Calculated properties

formula & symmetry & case & method & result \\
\hline
(11$\bar{2}$0) rhombohedral CdBe$_4$S$_3$Se$_2$ surface & R3m & 3.6 Å thick film & GGA-PBEsol & surface energy σ 0.4 J m-2 \\
rhombohedral InSbSe$_3$ & R3m & atomically thin sheet, 2L & DFT-LDA & m$_h$* (harmonic average over directions) 0.400 m_0 \\
fcc Pt & - & point defect Zn$_{Pt}$, 1-in-27 replacement & GGA-PBEsol & DOS within ~0.4 eV of E$_F$ 1.334 states/eV per atom \\
(11$\bar{2}$0) trigonal MgZnSSe surface & P3m1 & 10.0 Å thick film & WC & VBM depth below vacuum 6.0 eV \\
(11$\bar{2}$0) hexagonal-diamond Ge surface & P6$_3$/mmc & hydrogen-terminated film, 12.0 Å thick & GGA-PBE & calculated energy gap 0.9 eV \\
trigonal Ag$_3$IBr$_2$ & P$\bar{3}$m1 & point defect Ag$_{i}^{×}$, 24 atoms/cell & GGA-PBE & maximum change in position of a host atom 0.300 Å \\
PdIr & R-3m & (10-11) surface, 9.4 Å film & GGA-PBEsol & surface energy σ 2.3 J m-2 \\
tetragonal TiNbCN & I$\bar{4}$m2 & - & PBE+D2 & DOS within ~0.4 eV of E$_F$ 0.350 states/eV per atom \\